Y2Ga2AlSb5 in R3m by DFT-r2SCAN → harmonic mean of the directional hole effective masses 0.233 m_e